DFT results

bilayer of HfSSe (S-Hf-Se from the bottom) in AbC BcA stacking, stacking sequence read from the bottom up, capital letters denote anions by r2SCAN+rVV10 (remark: not checked against measurements) -> valence band edge Ev at the zone centre relative to the vacuum above the top surface -6.151 eV, share of the VBM partial charge density in layer 1 from the bottom 11 %, share of the VBM partial charge density in layer 2 from the bottom 89 %, EC(M) − E_vac,top -5.159 eV, wavefunction weight on layer 1 from the bottom at the conduction band edge Ec 65 %, wavefunction weight on layer 2 from the bottom at the conduction band edge Ec 35 %
5L MoSe2 (AbA BcB AbA BcB CaC), stacking sequence read from the bottom up, capital letters denote anions by rev-vdW-DF2 with spin-orbit coupling (remark: not checked against measurements) -> valence band edge Ev at the zone centre relative to the vacuum above the top surface -5.277 eV, share of the VBM partial charge density in layer 1 from the bottom 3 %, share of the VBM partial charge density in layer 2 from the bottom 18 %, share of the VBM partial charge density in layer 3 from the bottom 30 %, share of the VBM partial charge density in layer 4 from the bottom 36 %, share of the VBM partial charge density in layer 5 from the bottom 13 %
parallel heterobilayer of MgCl2 on HfS2 with AbC BcA stacking, bottom-up stacking notation, uppercase anions, strained into a commensurate 1×1 cell by r2SCAN+rVV10 (remark: not checked against measurements) -> valence band edge Ev at the zone centre relative to the vacuum above the top surface -6.653 eV, share of the VBM partial charge density in layer 1 from the bottom 100 %, share of the VBM partial charge density in layer 2 from the bottom 0.00 %, EC(M) − E_vac,top -5.060 eV, wavefunction weight on layer 1 from the bottom at the conduction band edge Ec 100 %, wavefunction weight on layer 2 from the bottom at the conduction band edge Ec 0.00 %
AP-stacked CdI2-type ZnI2 bilayer in the AbC AcB registry, stacking sequence read from the bottom up, capital letters denote anions by DFT-LDA (remark: not checked against measurements) -> valence band edge referenced to the upper vacuum level -6.023 eV, EC − E_vac,top -4.323 eV
bilayer of GaSe-type GaInS2 (S-Ga-In-S from the bottom) in AbbA BaaB stacking, stacking sequence read from the bottom up, capital letters denote anions by DFT-LDA (remark: not checked against measurements) -> valence band edge referenced to the upper vacuum level -6.543 eV, EC − E_vac,top -5.061 eV
parallel bilayer of H-WTe2 on ZrS2 in AbC AbA stacking, bottom-up stacking notation, uppercase anions, strained into a commensurate 1×1 cell by HSE06 on r2SCAN+rVV10 geometries (remark: not checked against measurements; rough, as the gap is nearly or fully closed) -> K-point valence band edge referenced to the upper vacuum level -5.062 eV, share of the VBM partial charge density in layer 1 from the bottom 0.00 %, share of the VBM partial charge density in layer 2 from the bottom 100 %, EC(M) − E_vac,top -5.030 eV, wavefunction weight on layer 1 from the bottom at the conduction band edge Ec 98 %, wavefunction weight on layer 2 from the bottom at the conduction band edge Ec 2 %
two-layer GaSe in parallel orientation (lower layer AbbA, upper layer BccB), +2% in-plane biaxial strain, sites labeled bottom to top, uppercase for anions and lowercase for cations by optB86b-vdW (remark: not checked against measurements) -> valence band edge referenced to the upper vacuum level -5.579 eV, EC − E_vac,top -4.540 eV
In2SSe bilayer of GaSe-type layers in AbbA BaaB stacking, the lower layer Se-In-In-S and the upper S-In-In-Se from the bottom, stacking sequence read from the bottom up, capital letters denote anions by optB86b-vdW (remark: not checked against measurements) -> valence band edge referenced to the upper vacuum level -5.965 eV, EC − E_vac,top -4.726 eV
stack of 6 WS2 monolayers in AbA CaC AbA BcB AbA BcB order, stacking sequence read from the bottom up, capital letters denote anions by rev-vdW-DF2 (remark: not checked against measurements) -> valence band edge referenced to the upper vacuum level -5.386 eV, EC − E_vac,top -4.345 eV
a bilayer of ZrSSe (S-Zr-Se from the bottom) on ZrSe2 in AbC AcB stacking, sites lettered from the bottom, anions in capitals, strained to a common lattice by rev-vdW-DF2 with spin-orbit coupling (remark: not checked against measurements; rough, as the gap is nearly or fully closed) -> valence band edge Ev at the zone centre relative to the vacuum above the top surface -5.519 eV, share of the VBM partial charge density in layer 1 from the bottom 99 %, share of the VBM partial charge density in layer 2 from the bottom 1 %, EC(M) − E_vac,top -5.374 eV, wavefunction weight on layer 1 from the bottom at the conduction band edge Ec 48 %, wavefunction weight on layer 2 from the bottom at the conduction band edge Ec 52 %
a parallel bilayer of MgBr2 in AbC AbC stacking, sites lettered from the bottom, anions in capitals by DFT-LDA (remark: not checked against measurements) -> valence band edge referenced to the upper vacuum level -7.422 eV, EC − E_vac,top -2.834 eV
a parallel bilayer of H-WTe2 on HfS2 in AbC BcB stacking, sites lettered from the bottom, anions in capitals, strained to a common lattice by HSE06 on r2SCAN+rVV10 geometries (remark: not checked against measurements; rough, as the gap is nearly or fully closed) -> K-point valence band edge referenced to the upper vacuum level -5.049 eV, share of the VBM partial charge density in layer 1 from the bottom 0.00 %, share of the VBM partial charge density in layer 2 from the bottom 100 %, EC(M) − E_vac,top -4.968 eV, wavefunction weight on layer 1 from the bottom at the conduction band edge Ec 99 %, wavefunction weight on layer 2 from the bottom at the conduction band edge Ec 1 %
HfSSe (S-Hf-Se from the bottom) on HfSe2 bilayer in AbC AbC stacking, bottom-up stacking notation, uppercase anions, strained into a commensurate 1×1 cell by optB86b-vdW (remark: not checked against measurements) -> valence band edge referenced to the upper vacuum level -5.538 eV, EC − E_vac,top -5.200 eV
a bilayer of MoSiGeN4 (N-Si-N-Mo-N-Ge-N from the bottom) in AbBcBbA BaAcAaB stacking, sites lettered from the bottom, anions in capitals by optB86b-vdW (remark: not checked against measurements) -> valence band edge referenced to the upper vacuum level -5.900 eV, EC − E_vac,top -5.140 eV
two-layer GaS in parallel orientation (lower layer AbbA, upper layer BccB), -2% in-plane biaxial strain, sites labeled bottom to top, uppercase for anions and lowercase for cations by optB86b-vdW (remark: not checked against measurements) -> valence band edge referenced to the upper vacuum level -6.251 eV, EC − E_vac,top -3.972 eV
CuInP2S6-type monolayer of CuYP2Se6, polar-start relaxation, P pointing up by r2SCAN+rVV10 (remark: not checked against measurements; another form is lower than the polar one) -> valence band edge Ev at the zone centre relative to the vacuum above the top surface -5.770 eV, conduction band minimum at K relative to the top vacuum level -4.074 eV
2-QL In2Te3 film (α-In2Se3 prototype) with AbBcA–BaCcB stacking and an octahedral–octahedral interface, stacking sequence read from the bottom up, capital letters denote anions by r2SCAN+rVV10 (remark: not checked against measurements; a layer's own planes slip at some shifts, so it may keep its form only by symmetry) -> vacuum-aligned VBM (top-side vacuum, at fractional distance 0.33 from Γ to M) -4.709 eV, share of the VBM partial charge density in layer 1 from the bottom 65 %, share of the VBM partial charge density in layer 2 from the bottom 35 %, energy of the conduction band bottom at 0.89 of the Γ-to-M distance, measured from the vacuum level above -3.896 eV, wavefunction weight on layer 1 from the bottom at the conduction band edge Ec 37 %, wavefunction weight on layer 2 from the bottom at the conduction band edge Ec 63 %
parallel heterobilayer of MgCl2 on SnS2 with AbC BcA stacking, bottom-up stacking notation, uppercase anions, strained into a commensurate 1×1 cell by HSE06 on r2SCAN+rVV10 geometries (remark: not checked against measurements) -> vacuum-aligned VBM (top-side vacuum, at fractional distance 0.28 from Γ to M) -7.317 eV, share of the VBM partial charge density in layer 1 from the bottom 100 %, share of the VBM partial charge density in layer 2 from the bottom 0.00 %, EC(M) − E_vac,top -4.870 eV, wavefunction weight on layer 1 from the bottom at the conduction band edge Ec 100 %, wavefunction weight on layer 2 from the bottom at the conduction band edge Ec 0.00 %
antiparallel bilayer of CdI2-type ZnCl2 on GaS in AbbA CbA stacking, bottom-up stacking notation, uppercase anions, strained into a commensurate 1×1 cell by optB86b-vdW (remark: not checked against measurements) -> valence band edge referenced to the upper vacuum level -6.326 eV, EC − E_vac,top -3.836 eV
NbOI2-type TiOF2 monolayer, polar initial guess, then relaxed by DFT-LDA (remark: not checked against measurements; the polar form is unstable; another form is lower than the polar one) -> valence band edge referenced to the upper vacuum level -8.171 eV, EC − E_vac,top -5.408 eV
bilayer of H-MoSTe (S-Mo-Te from the bottom) on H-MoSTe (Te-Mo-S from the bottom) in AbA BcB stacking, stacking sequence read from the bottom up, capital letters denote anions by DFT-LDA (remark: not checked against measurements; rough, as the gap is nearly or fully closed) -> valence band edge referenced to the upper vacuum level -3.767 eV, EC − E_vac,top -3.716 eV
2-QL In2S3 film (α-In2Se3 prototype) with AbBcA–BaCcB stacking and an octahedral–octahedral interface, +4% in-plane biaxial strain, sites labeled bottom to top, uppercase for anions and lowercase for cations by HSE06 on r2SCAN+rVV10 geometries (remark: not checked against measurements) -> E_VBM − E_vac (top-side vacuum, k at 0.44 of Γ→K) -5.919 eV, share of the VBM partial charge density in layer 1 from the bottom 48 %, share of the VBM partial charge density in layer 2 from the bottom 52 %, energy of the conduction band bottom at the zone centre with the top-side vacuum level set to zero -4.541 eV, wavefunction weight on layer 1 from the bottom at the conduction band edge Ec 60 %, wavefunction weight on layer 2 from the bottom at the conduction band edge Ec 40 %
AbC BaC-stacked antiparallel heterobilayer of CdCl2 on ZrSe2, bottom-up stacking notation, uppercase anions, strained into a commensurate 1×1 cell by rev-vdW-DF2 (remark: not checked against measurements) -> valence band edge referenced to the upper vacuum level -5.765 eV, EC − E_vac,top -5.291 eV
bilayer of boron phosphide on WSSe (S-W-Se from the bottom) in AbA Bc stacking, bottom-up stacking notation, uppercase anions, strained into a commensurate 1×1 cell by DFT-LDA (remark: not checked against measurements) -> valence band edge referenced to the upper vacuum level -5.333 eV, EC − E_vac,top -4.555 eV
an α-In2Se3-type monolayer of Al2SSe2 (S-Al-Se-Al-Se from the bottom), relaxed from a polar start, fourfold metal below and sixfold above by PBEsol with spin-orbit coupling (remark: not checked against measurements; another form is lower than the polar one) -> valence band edge Ev at the zone centre relative to the vacuum above the top surface -6.180 eV, EC(M) − E_vac,top -5.150 eV
AbbA BcA PtSSe/GaS bilayer, PtSSe on top with its S plane facing GaS, then Pt, then Se, bottom-up stacking notation, uppercase anions, strained into a commensurate 1×1 cell by rev-vdW-DF2 (remark: not checked against measurements) -> valence band edge referenced to the upper vacuum level -5.427 eV, EC − E_vac,top -4.281 eV
a 6-layer stack of BN in Ab Bc Ab Ca Ab Bc stacking, sites lettered from the bottom, anions in capitals by rev-vdW-DF2 (remark: not checked against measurements) -> valence band edge referenced to the upper vacuum level -5.814 eV, EC − E_vac,top -1.651 eV
bilayer of H-WSTe (Te-W-S from the bottom) on H-WSTe (S-W-Te from the bottom) in AbA BcB stacking, stacking sequence read from the bottom up, capital letters denote anions by DFT-LDA (remark: not checked against measurements) -> valence band edge referenced to the upper vacuum level -5.961 eV, EC − E_vac,top -4.858 eV
single-layer HfS2 stacked on polar single-layer CuGaP2Se6, (√3×√3)R30° on (1×1), polar layer strained to fit, with HfS2 on its Cu-free face and its dipole pointing away from that face by r2SCAN+rVV10 (remark: not checked against measurements) -> minus the ionisation energy measured to the vacuum above, at Γ in the supercell's folded Brillouin zone -5.958 eV, share of the VBM partial charge density in layer 1 from the bottom 100 %, share of the VBM partial charge density in layer 2 from the bottom 0.00 %, conduction-band minimum relative to the vacuum above (M point, folded supercell BZ) -5.122 eV, wavefunction weight on layer 1 from the bottom at the conduction band edge Ec 2 %, wavefunction weight on layer 2 from the bottom at the conduction band edge Ec 98 %
bilayer of H-MoSeTe (Se-Mo-Te from the bottom) on H-MoSeTe (Te-Mo-Se from the bottom) in AbA BcB stacking, stacking sequence read from the bottom up, capital letters denote anions by rev-vdW-DF2 with spin-orbit coupling (remark: not checked against measurements) -> valence band edge Ev at the zone centre relative to the vacuum above the top surface -4.381 eV, share of the VBM partial charge density in layer 1 from the bottom 47 %, share of the VBM partial charge density in layer 2 from the bottom 53 %, conduction band minimum at 0.58 of the way along Γ–K relative to the top vacuum level -3.786 eV, wavefunction weight on layer 1 from the bottom at the conduction band edge Ec 65 %, wavefunction weight on layer 2 from the bottom at the conduction band edge Ec 35 %
bilayer of MoSiGeN4 (N-Ge-N-Mo-N-Si-N from the bottom) on MoSi2N4 in AbBcBbA BcCaCcB stacking, bottom-up stacking notation, uppercase anions, strained into a commensurate 1×1 cell by HSE06 on r2SCAN+rVV10 geometries (remark: not checked against measurements) -> valence band edge Ev at the zone centre relative to the vacuum above the top surface -5.053 eV, share of the VBM partial charge density in layer 1 from the bottom 99 %, share of the VBM partial charge density in layer 2 from the bottom 1 %, conduction band minimum at K relative to the top vacuum level -3.625 eV, wavefunction weight on layer 1 from the bottom at the conduction band edge Ec 0.00 %, wavefunction weight on layer 2 from the bottom at the conduction band edge Ec 100 %
α-In2Se3-type Ga2S2Se monolayer ordered S-Ga-Se-Ga-S upward, relaxed starting from the polar arrangement, bottom metal 4-fold, top metal 6-fold coordinated by r2SCAN meta-GGA (remark: not checked against measurements) -> valence band edge referenced to the upper vacuum level -6.513 eV, EC − E_vac,top -5.138 eV